Calculated properties

Compound, Symmetry, System, expt., Functional, Remark, Result
hexagonal TaFe2, "P6_3/mmc, no. 194", "Ru replacing Fe (Ru_Fe) (site 2 of 2), 4.17% Ru doping", -, DFT (PBEsol), doubtful, DOS within ~0.4 eV of E_F 1.262 states/eV per atom; spin polarization near the Fermi level -0.79 %; net spin magnetization integrated over the cell 5.758 μ_B; largest local magnetic moment (spin contribution) 0.869 μ_B
rhombohedral BFO, -, "neutral Fe vacancy (V_Fe), 30-atom supercell, referenced to the pure elements", -, DFT (r2SCAN), doubtful: it includes the strain energy of another functional's geometry, defect formation enthalpy ΔH_f 5.62 eV
orthorhombic Ni2GeSi, "Pmc2_1, no. 26", "(010) surface, slab thickness = 11.5 Å", -, DFT-LDA, doubtful: it includes the strain energy of another functional's geometry, surface energy γ 2.35 J/m²
rutile titania, -, "(100) surface, slab thickness = 11.5 Å", "TiO2 (rutile, P42/mnm): electron affinity 4 eV (single crystal, derived from Au barrier height, assuming effective mass 9 m0, Au Schottky barrier)", HSEsol, -, CBM depth below vacuum 5.14 eV
tetragonal In2PAs, "I-42d, no. 122", -, -, DFT (PBEsol), -, volume 26.6 Å³ per atom
rhombohedral Li2Zn2PAs, "R3m, no. 160", "(11-20) surface, slab thickness = 8.3 Å", -, PBE+U, doubtful: it includes the strain energy of another functional's geometry, surface energy γ 0.52 J/m²
B1 indium(III) nitride, -, "(110) surface, slab thickness = 8.3 Å", -, DFT (PBE), -, DOS within ~0.2 eV of E_F 0.263 states/eV per atom
alpha-B, R-3m, "(0001) surface, 12.5 Å film", B (phase not stated): work function 4.5 eV (photoelectric), DFT (r2SCAN), -, E_vac − E_F 4.81 eV
Li15Si4, I-43d, "As substituting for Si, 1 in 8", -, DFT (PBE), doubtful: it includes the strain energy of another functional's geometry, substitution energy E_sub -1.97 eV
rhombohedral KYS2, "R-3m, no. 166", "(11-20) surface, slab thickness = 8.1 Å", -, DFT (PBE), -, surface energy γ 0.62 J/m²
hexagonal TiMoN2, "P-6m2, no. 187", "(11-20) surface, slab thickness = 4.3 Å", -, DFT-LDA, doubtful: it includes the strain energy of another functional's geometry, surface energy γ 3.34 J/m²
L10 CoPt, P4/mmm, "(110) surface, 3.8 Å film", -, DFT (PBEsol), -, total magnetic moment per atom 1.23 μ_B/atom
PtNi3Si4, R3, "Ge substituting for Si (next to 6 Ni, 1 Pt and 6 Si), 25% Ge", -, RPBE, -, DOS within ~0.4 eV of E_F 0.437 states/eV per atom
cotunnite-type calcium hydride, "Pnma, no. 62", "Lu replacing Ca (Lu_Ca), substitution level 1/8", -, HSEsol, -, calculated maximum bandgap in the neighbourhood of the Fermi energy 3.559 eV; calculated E_gap (HOMO-LUMO) 0.000 eV
orthorhombic CoNiSi2, "Pmn2_1, no. 31", "(100) surface, slab thickness = 7.9 Å", -, PET-OMat-S (machine-learned potential), -, surface energy γ 1.91 J/m²
Cd3HgTeS3, Cm, -, -, SevenNet-l3i5 (machine-learned potential), -, G_H 13.42 GPa; VRH Young's modulus 36.77 GPa; highest zone-center phonon frequency of the computed cell 257.6 cm⁻¹; enthalpy of mixing ΔH_mix from the Cm end members Cd3HgTe4 and Cd3HgS4 30.80 meV atom⁻¹; ν_H 0.370; isotropic aggregate V_P 3.437 km/s